Computed values

cubic CdO2 (Pa-3, no. 205) by DFT-r2SCAN → energy above hull 177 meV/atom, cohesive energy 2.92 eV/atom, density 6.39 g/cm³